First-principles data

* NbHf₂TiO₈ (Cmmm), neutral V_O center (next to 2 Hf and 1 Ti), supercell size: 24 atoms: DFT-PBEsol density of states within about 0.4 eV of the Fermi energy 0.455 states/eV per atom, spin polarization P close to the Fermi level 36.96 %, total magnetic moment per cell 1.919 Bohr magnetons, maximum site-projected spin moment 0.468 Bohr magnetons
* WRu2Zn (P4/mmm): MACE-MPA-0 (machine-learned potential) mean atomic volume 14.4 Å³ per atom
* (101) Nb₂Si surface (I4/mcm), slab thickness = 7.8 Å: HSE12s work function Φ 3.88 eV
* ZnTi₂N MAX phase, Au_Ti center, with 25% gold: DFT-HSE06 density of states within about 0.4 eV of the Fermi energy 0.248 states/eV per atom
* AmP (Fm-3m): PBEsol+SOC calculated electronic band gap 0.00 eV
* (100) Pb₂SeTe surface (Pmn2₁), slab thickness = 9.1 Å: DFT-HSE06 ⟨d_NN⟩ 2.961 Å, slab thickness between the outermost nuclei 7.230 Å, minimum distance between any two atoms 2.879 Å
* ReMo₂NbS₈ (Pmm2), I_S center (next to 1 Mo and 2 Nb), 1 out of 16: r²SCAN+D3(BJ) substitution energy 0.91 eV
* (100) CuAg₂SbSe₄ surface (I-42m), slab thickness = 11.5 Å: DFT-r2SCAN surface energy σ 0.47 J/m2